First-principles data

ωB97M-V//r2SCAN+rVV10 with a CCSD(T) cluster correction run on OH-terminated α-cristobalite SiO2(101), 4.9 single SiOH/nm², reaction O-SiH(NMe2)2* + OH → O-Si(NMe2)2(OH)* + H (ligand's substitution by a radical; following O-H* + SiH(NMe2)3 → O-SiH(NMe2)2* + HNMe2; the grafted Si is bonded to one O of the surface), periodic surface cell, 1.63 nm² (remark: not checked against measurements; a higher saddle may lie on the way; depends on whether the radical takes a hydrogen bond; the surface has already gained unpaired spins) finished: activation barrier (from the adsorbed state) = -0.10 eV
RPBE//r2SCAN+rVV10 run on clean Si(100)-p(2×2) with buckled dimers, etch step COF2(g) → COF (on 2 Si) + F (on 1 Si) (COF2 breaking its C-F bond), 1.18 nm^2 surface supercell (remark: not checked against measurements) finished: activation barrier (from the adsorbed state) = 0.42 eV, transition-state energy (relative to the separated reactants) = -0.35 eV, reverse barrier = 1.98 eV
RPBE//r2SCAN+rVV10 run on Ge(111) surface with each topmost Ge atom bonded to one H atom, etch step (*Ge)3Ge(OH) + HF(g) → (*Ge)2GeF(OH) + *GeH (HF breaking the Ge-Ge back bond), supercell cross-section 1.25 nm² (remark: r2SCAN+rVV10 missed its lab check on barriers) finished: activation barrier (from the adsorbed state) = 2.23 eV, reverse barrier = 1.22 eV
RPBE//r2SCAN+rVV10 run on Si0.5Ge0.5(100)-(2×1), with one Cl on each dimer atom, etch step (*Si)2(*SiCl)GeCl + HCl(g) → (*Si)2GeCl2 + *SiHCl (HCl breaking the Ge-Si dimer bond), at a site where one Ge atom starts bonded to Cl at 2.16, Si at 2.40, Si at 2.41, Si at 2.46 Å, 1.22 nm² cell (remark: r2SCAN+rVV10 missed its lab check on barriers; one random arrangement of the alloy) finished: activation barrier (from the adsorbed state) = 2.22 eV, transition-state energy (relative to the separated reactants) = 2.26 eV, reverse barrier = 1.17 eV, overall barrier (largest rise from any state to a later one) = 2.26 eV
rev-vdW-DF2//r2SCAN+rVV10 run on Si3N4 (amorphous, surface NH2: 4.3 nm⁻², surface NH: 4.3 nm⁻²), etch step (*N)2(*NH)SiF + H2O(g) → (*N)(*NH)SiF(OH) + *NH (H2O breaking the Si-N back bond (to *N)), at the Si atom initially bonded to one F (1.61 Å) and three N (1.70, 1.78, 1.82 Å), 1.82 Å bond cleaved, 1.16 nm² surface cell (remark: r2SCAN+rVV10 missed its lab check on barriers; its edge-sharing tetrahedra may be unusually reactive; one patch of a glass that a learned potential made; one site of one small amorphous model; the surface is metastable, as it has a lower form) finished: activation barrier (from the adsorbed state) = 1.34 eV, transition-state energy (relative to the separated reactants) = 0.62 eV, reverse barrier = 2.36 eV